| compound | space group | case | method | remark | result |
|---|---|---|---|---|---|
| CH3CH2I* → CH2CH2I* + H* on Ru(0001) precovered with 11.8 F/nm² | - | surface cell area 1.02 nm² | RPBE//rev-vdW-DF2 | not checked against measurements | reaction energy for separately adsorbed reactants and products 2.50 eV |
| adsorbed 2-atom Au cluster on hydroxylated monoclinic-phase HfO2(-111) carrying 2.3 terminal and 2.3 bridging OH per nm² | - | no reaction with the surface | rev-vdW-DF2 | the same calculation in r2SCAN+rVV10 missed its lab check | heaped or upright minus flat-lying energy difference 0.49 eV |
| β-ZrF4(100) with one additional formula unit of ZrF4 | - | reaction Zr(dmae)2* + 2 F* → ZrF2(dmae)2(g) (dmae = 2-dimethylaminoethoxide) at the added Zr atom (originally bonded to 6 F), 1.54 nm² surface cell | r2SCAN+rVV10 | not checked against measurements | etch product desorption energy 3.51 eV |
| C_O-H complex near the a-Al2O3/a-In3GaZn2O8 interface | - | distance from interface 1 into the amorphous In3GaZn2O8: 2.3 Å | HISS | one site in one model; shallow levels aren't counted; the passivant doesn't stay bonded at the defect; includes a wider rearrangement of the stack; its depth differs with its charge | energetically favored charge state with the Fermi level at the top of the valence band of amorphous In3GaZn2O8 7 e; stable charge state with the Fermi level at the conduction band minimum of a-In3GaZn2O8 5 e |
| Pt2Si | I4/mmm | free-standing 0.61 nm thick (112) film, 3 atomic layers | RPBE on rescaled r2SCAN geometries | - | Fermi-level DOS per atom 0.256 states/(eV atom) |
| reaction CO* → C* + O* on Si-terminated NiSi2(111) precovered with 7.8 CO per nm² | - | surface cell area 1.15 nm² | harmonic transition-state theory on RPBE//rev-vdW-DF2 | the layer has a lower arrangement that the search missed; the surface itself rearranges; the layer is metastable | log10 of the reactive uptake coefficient at 300 °C, excluding site blocking by the layer -19.7 |
| RuSi (ruthenium monosilicide) | Pm-3m, #221 | shear plane (112), shear direction [-1-11], remaining stresses zero | r²SCAN | - | volume strain ε_V under 1.4% applied shear strain 0.0 %; volume strain ε_V under 3.5% applied shear strain 0.1 %; volume strain ε_V under 7% applied shear strain 0.4 %; volume strain ε_V under 10.5% applied shear strain 0.9 %; volume strain ε_V under 14% applied shear strain 1.4 % |
| amorphous mixed oxide of indium, gallium and zinc in the atomic proportions 2:1:3 | - | O atom (bonded to 2 In and 2 Zn; 3.90 Å from the defect) at interstitial H (charge -1; as a hydroxyl; nearest metals Zn at 2.5 Å, Ga at 2.7 Å, Zn at 2.7 Å, In at 2.9 Å and In at 2.9 Å) | r²SCAN | such values missed their lab check; a learned potential made the glass; it may ionize in a larger cell; metals trap two of the electrons, and in HSE06 such forms are almost never as stable as charge +1; includes a lasting rearrangement of the glass | nuclear quadrupole coupling constant C_Q of ¹⁷O -1.84 MHz; asymmetry parameter η of the electric field gradient tensor 0.70 |
| aqueous reaction of water with the AlP model cluster Al(OH)2(H2O)-PH2 that breaks the Al–P bond | - | hydrolytic cleavage in neat water with 3 additional explicit waters | ωB97M-V/SMD//B3LYP-D4 | this method missed its lab check; the metal has fewer neighbors than in many solids, so may react far more easily than its film; the metal may hold too few waters; ωB97M-V's barriers on metals are below measured ones | Gibbs free energy of activation ΔG‡ at 25 °C for the greatest climb from the reactants or any previously reached minimum 47.4 kJ/mol; per-bond log10 TST rate (rate in s⁻¹) in water alone at T = 25 °C 4.5 |
| SiH(NMe2)3 adsorbed on bare β-Si3N4(0001) | - | molecular adsorbate, areal density 0.67 nm⁻² | HSE06-D3//r2SCAN+rVV10 | not checked against measurements; the surface is metastable, as it has a lower form; at best metastable, as a reacted form is lower in r2SCAN+rVV10 | adsorption energy (negative if bound) -3.64 eV |
| bare ZnS(110) of the F4̄3m zinc-blende polymorph | - | etch step Br2(g) → Br (on 1 S) + Br (on 2 Zn) (Br2 breaking its Br-Br bond), 1.22 nm² surface cell | r2SCAN+rVV10 | - | r‡(Br-Br), bond cleaved in the reaction 3.85 Å; ν_imag of the transition state (lower bound) 46 cm⁻¹ |
| bare cubic TaN(100), distorted | - | Cl atom (bonded to Ta of the surface; one of 2 alike) of reacted GeCl4 (split into Cl2Ge (on Ta) and 2 × Cl (on Ta)), coverage 0.65 per nm² | RPBE ΔSCF on r2SCAN+rVV10 geometries | not checked against measurements; the thin slab distorts; the surface is metastable, as it has a lower form; the slab is probably too thin, so it may be 0.4 eV off; other products may be lower | Cl 2p3/2 binding energy shift relative to Cl bonded to Ge in gas-phase GeCl4 (work function of the adsorbate-free surface added) -4.84 eV |
| gas-phase reaction Hf(MeCp)2(CH3)2 + SiH(NH2)3 → HfH(MeCp)(CH3)2 + Si(NH2)3(cyclo[C(CH3)CHCHCHCH]) | - | second reactant: a molecular model of a hydride on nitride; surface modeled: silicon nitride | ωB97M-V//ωB97X-D3(BJ) | not checked against measurements | ΔH_rxn at 298 K 191.2 kJ/mol; reaction Gibbs free energy (T = 100 °C, p = 1 bar) 169.9 kJ/mol; reaction Gibbs free energy (T = 200 °C, p = 1 bar) 165.1 kJ/mol; reaction Gibbs free energy (T = 300 °C, p = 1 bar) 160.3 kJ/mol; reaction Gibbs free energy (T = 400 °C, p = 1 bar) 155.6 kJ/mol |
| a single Ti adatom on Cu(110) under 3% of biaxial tension | - | - | RPBE | the same calculation in r2SCAN+rVV10 missed its lab check on metal adatoms; the adatom is metastable, as it's lower once it enters or rearranges the surface | adsorption energy referenced to the isolated gas-phase atom (negative if bound) -3.678 eV |
| alpha-alumina | R-3c, #167 | Cu–N defect pair (Cu_i–N_O), charge +1, spin 1/2, about C1 symmetry, nucleus: Al with 5 O at 1.83 to 2.12 Å and 1 N at 1.88 Å, 2.8 Å from the atom with the most spin | PBEsol on HSE06 geometries | the isotropic part lacks core polarization | isotropic component of the aluminum-27 hyperfine interaction -6.97 MHz; ²⁷Al anisotropic hyperfine constant b (A∥ = a + 2b) 0.47 MHz |
| reaction Al(iPr-amd)(CH3)2* → Al(iPr-amd)(CH3)* + CH3* on Al-terminated NiAl(100) | - | iPr-amd: N,N'-diisopropylacetamidinate | optB88-vdW//rev-vdW-DF2 | the same calculation in rev-vdW-DF2 missed its lab check | E_a from the adsorbed reactant 0.45 eV; E_a,app (from the gas-phase reactant) -1.89 eV |
| C | Fd-3m | S on C's site next to interstitial C, charge +1, spin 1/2, about C1 symmetry, nucleus: C with 4 C at 1.49 to 1.56 Å, 2.22 Å from the atom with the most spin | r2SCAN on HSE06 geometries | in a test radical the isotropic part was over 25% off the all-electron value | isotropic ¹³C hyperfine coupling constant 36.4 MHz; dipolar ¹³C hyperfine coupling constant T (A∥ = a_iso + 2T) 3.62 MHz |
| interstitial O in amorphous In-Ga-Zn oxide (In:Ga:Zn = 3:2:1) | - | at a site where it rests at charge 0 as a peroxide ion, with O bonded to In at 2.28 Å, In at 2.43 Å, In at 2.49 Å, and O bonded to In at 2.14 Å, In at 2.20 Å, In at 2.43 Å, Fermi level at the conduction band minimum, against ½O2 | HSE06 (relaxed in HSE06) | a learned potential made the glass; not checked against measurements, and a related check on crystals missed; one site in one model; a lower form of another sort isn't counted | E^f (q = -1) 0.15 eV |
| amorphous In-Ga-Zn oxide (In:Ga:Zn = 1:1:2) | - | Zn atom (bonded to 5 O at 1.97 to 2.26 Å), defect-free, quenched sample 8 | r2SCAN with semicore states | such values missed their lab check; a learned potential made the glass | ⁶⁷Zn quadrupolar coupling constant C_Q 28.6 MHz |
| bare 2×2-reconstructed Si(111) containing adatoms and rest atoms, following bromine adsorption to 10.4 × 10¹⁴ cm⁻² | - | 1.53 nm² surface cell | r2SCAN+rVV10 | a rebuilt layer, which a real surface needn't reach | pre-modification mean Bader charge of surface Si that becomes bonded to 1 added Br 0.01 e; Q_Bader (mean, after modification) of surface Si bonded to 1 added Br 0.58 e; ⟨d(Si–Si)⟩ of the intact back bonds before modification for surface Si bonded to 1 of the added Br atoms 2.385 Å; post-modification average Si–Si back-bond distance (unbroken bonds) at surface Si sites with 1 added Br 2.346 Å |
| low-density amorphous InGaZnO4 (4.75 g/cm³) | - | Zn atom (bonded to 4 O; 2.40 Å from the defect) at two interstitial H from a split H2 (charge 0; as one H on metal and a hydroxyl; the metals nearest to either H are In at 1.7 Å, Zn at 2.4 Å, Zn at 2.4 Å, In at 2.8 Å and Zn at 3.4 Å) | HSE06 on r2SCAN geometries | such values missed their lab check; a learned potential made the glass; the structure isn't a minimum in HSE06; the sign means little, as η is near 1 | ⁶⁷Zn quadrupolar coupling constant C_Q -15.2 MHz |
| silanol-terminated SiO2 (α-cristobalite, (101) face) with 4.9 single ≡Si–OH sites per nm² | - | F atom (in a molecule with no bond to the surface; bonded to Br) of intact adsorbed BrF3, areal coverage of 0.61 per square nanometer | r2SCAN on r2SCAN+rVV10 geometries | - | net Bader charge of the fluorine atom in the ground state -0.48 e |
| bare (110)-oriented Mo | - | band of the antisymmetric N-C stretch of CH3 bonded to N (mixed with the rock of CH3 bonded to N; one mode per cell) at the reacting site before the step NMe2* → MeN=CH2* + H* (earlier: NMe2 is adsorbed alone), cell area 1.1 nm² | rev-vdW-DF2 | not checked against measurements | infrared band strength per cell for out-of-plane polarisation 0.0 km/mol |
| cristobalite-like germanium diselenide | I-42d, #122 | substitutional Be on the Ge site | HSE | a further charge may be stable | highest stable charge state 0.00 e; lowest charge state that is stable -2 e |